{"formula": "Sr3NiScO6", "sg": "C2/c, no. 15", "xc": "r²SCAN+U", "single-crystal elastic constant C44 [GPa]": 53.7, "single-crystal elastic constant C55 [GPa]": 94.5, "single-crystal elastic constant C66 [GPa]": 52.9, "single-crystal elastic constant C15 [GPa]": 29.7, "single-crystal elastic constant C25 [GPa]": -14.9, "single-crystal elastic constant C35 [GPa]": 4.9}
{"formula": "Mn6CoRu", "sg": "Cmmm, no. 65", "xc": "r2SCAN meta-GGA", "single-crystal elastic constant C11 [GPa]": 161, "single-crystal elastic constant C12 [GPa]": 103, "single-crystal elastic constant C13 [GPa]": 98.3, "single-crystal elastic constant C22 [GPa]": 212, "single-crystal elastic constant C23 [GPa]": 39.4, "single-crystal elastic constant C33 [GPa]": 205}
{"formula": "C13H9N5O2", "sg": "P-1, no. 2", "xc": "r²SCAN+rVV10", "single-crystal elastic constant C24 [GPa]": 2.4, "single-crystal elastic constant C25 [GPa]": -0.2, "single-crystal elastic constant C26 [GPa]": -0.2, "single-crystal elastic constant C34 [GPa]": -7.8, "single-crystal elastic constant C35 [GPa]": -8.3, "single-crystal elastic constant C36 [GPa]": 1.5}
{"formula": "La2GaSb4", "sg": "P-4m2, no. 115", "xc": "r²SCAN+rVV10", "single-crystal elastic constant C11 [GPa]": 99.9, "single-crystal elastic constant C12 [GPa]": 54.1, "single-crystal elastic constant C13 [GPa]": 44.1, "single-crystal elastic constant C33 [GPa]": 65.3, "single-crystal elastic constant C44 [GPa]": 38.9, "single-crystal elastic constant C66 [GPa]": 47.8}
{"formula": "Ca2NiCu4Ga3", "sg": "P-4m2", "xc": "r2SCAN meta-GGA", "single-crystal elastic constant C11 [GPa]": 101, "single-crystal elastic constant C12 [GPa]": 64.8, "single-crystal elastic constant C13 [GPa]": 81.6, "single-crystal elastic constant C33 [GPa]": 116, "single-crystal elastic constant C44 [GPa]": 27.5, "single-crystal elastic constant C66 [GPa]": 27.8}
{"formula": "Y2Ga4Al3", "sg": "Cmce", "xc": "r2SCAN meta-GGA", "single-crystal elastic constant C44 [GPa]": 38.3, "single-crystal elastic constant C55 [GPa]": 45.9, "single-crystal elastic constant C66 [GPa]": 50.4}
{"formula": "RhPd2Zn5", "sg": "I4/mmm, no. 139", "xc": "r2SCAN meta-GGA", "single-crystal elastic constant C11 [GPa]": 202, "single-crystal elastic constant C12 [GPa]": 138, "single-crystal elastic constant C13 [GPa]": 126, "single-crystal elastic constant C33 [GPa]": 190, "single-crystal elastic constant C44 [GPa]": 76.5, "single-crystal elastic constant C66 [GPa]": 94.0}
{"formula": "Lu3Y5O12", "sg": "P1", "xc": "r2SCAN meta-GGA", "single-crystal elastic constant C11 [GPa]": 258, "single-crystal elastic constant C12 [GPa]": 103, "single-crystal elastic constant C13 [GPa]": 102, "single-crystal elastic constant C22 [GPa]": 250, "single-crystal elastic constant C23 [GPa]": 110, "single-crystal elastic constant C33 [GPa]": 252}
{"formula": "Pd2CuZn", "sg": "P4/mmm, no. 123", "xc": "r2SCAN meta-GGA", "single-crystal elastic constant C11 [GPa]": 276, "single-crystal elastic constant C12 [GPa]": 84.8, "single-crystal elastic constant C13 [GPa]": 146, "single-crystal elastic constant C33 [GPa]": 213, "single-crystal elastic constant C44 [GPa]": 95.4, "single-crystal elastic constant C66 [GPa]": 29.4}
{"formula": "La2SnO", "sg": "P4/nmm, no. 129", "xc": "r²SCAN+rVV10", "single-crystal elastic constant C11 [GPa]": 107, "single-crystal elastic constant C12 [GPa]": 79.1, "single-crystal elastic constant C13 [GPa]": 30.9, "single-crystal elastic constant C33 [GPa]": 140, "single-crystal elastic constant C44 [GPa]": 27.2, "single-crystal elastic constant C66 [GPa]": 60.3}
{"formula": "Ni2ZnB", "sg": "C2/m", "xc": "r2SCAN meta-GGA", "single-crystal elastic constant C11 [GPa]": 354, "single-crystal elastic constant C12 [GPa]": 156, "single-crystal elastic constant C13 [GPa]": 113, "single-crystal elastic constant C22 [GPa]": 223, "single-crystal elastic constant C23 [GPa]": 174, "single-crystal elastic constant C33 [GPa]": 283}
{"formula": "ordered Sr3Sb1.5P0.5", "sg": "P21/c, no. 14", "xc": "r²SCAN+rVV10", "single-crystal elastic constant C46 [GPa]": -1.7}